DFT results

When InB$_{4}$PSbAs$_{3}$ (No. 1) is calculated with optB86b-vdW, the m$_{e}$* is 0.33 m0.
When AgCu$_{2}$VSe$_{4}$ (No. 111) is calculated with PBEsol, the m$_{e}$* is 1.62 m0.
We ran r2SCAN on Ga4Al3As7 (R3m) and found that its m$_{e}$* is 0.09 m0.
We ran AM05 on Sr$_{2}$GaNbO$_{6}$ (No. 87) (remark: doubtful) and found that its m$_{e}$* is 1.39 m0.
When Pb$_{2}$GeO$_{4}$ (No. 1) is calculated with r2SCAN, the m$_{e}$* is 0.80 m0.
When Cs$_{2}$TlVSe$_{4}$ (No. 121) is calculated with PBEsol, the m$_{e}$* is 1.28 m0.
We ran PBEsol on BaGa$_{2}$Te$_{4}$ (No. 125) (remark: doubtful: the gap is so narrow that the bands may be inverted) and found that its m$_{e}$* is 0.20 m0.
We ran HISS on CsCoO$_{2}$ (No. 129) (remark: not the ground state) and found that its m$_{e}$* is 1.27 m0.
We ran HSE06+D3(BJ) on YGaTe$_{3}$ (No. 36) and found that its m$_{e}$* is 0.27 m0.
When Li$_{2}$Ta$_{2}$SeS$_{3}$ (No. 156) is calculated with optB88-vdW, the m$_{e}$* is 0.50 m0.
When Bi$_{2}$AsP$_{5}$S$_{12}$ (No. 6) is calculated with r2SCAN+D3(BJ), the m$_{e}$* is 0.39 m0.
When SrMg$_{4}$O$_{5}$ (No. 12) is calculated with r2SCAN+D4, the m$_{e}$* is 0.39 m0.
When Cs$_{2}$AuI (No. 63) is calculated with WC, the m$_{e}$* is 0.70 m0.
When CuBi$_{3}$O$_{6}$ (No. 10) is calculated with LDA (remark: doubtful), the m$_{e}$* is 2.10 m0.
We ran optB88-vdW on CsAuCdTe$_{2}$ (No. 67) (remark: doubtful) and found that its m$_{e}$* is 0.21 m0.
We ran HSE06 on As$_4$BePbSnZn (#82) (remark: doubtful) and found that its m$_{e}$* is 0.16 m0.
We ran PBEsol on monoclinic Ca6SeSTe4 (C2/m, monoclinic) (remark: doubtful) and found that its m$_{e}$* is 0.35 m0.
We ran PBEsol+D3(BJ) on In3TeS2 (C2/m) and found that its m$_{e}$* is 0.10 m0.
When CdIn2GeO6 (R3) is calculated with HSE06, the m$_{e}$* is 0.22 m0.
We ran r2SCAN+rVV10 on ScSbSeTe2 (C2/m) and found that its m$_{e}$* is 0.55 m0.
We ran LAK on Rb2TlI3 (Immm) (remark: doubtful) and found that its m$_{e}$* is 0.49 m0.
We ran r2SCAN on Ag$_{3}$PS$_{4}$ (No. 215) and found that its m$_{e}$* is 0.36 m0.
When BeZn$_{3}$S$_{2}$Se$_{2}$ (No. 6) is calculated with MGGAC, the m$_{e}$* is 0.27 m0.
When Be$_{2}$Zn$_{2}$STe$_{3}$ (No. 25) is calculated with BLYP+D4, the m$_{e}$* is 0.25 m0.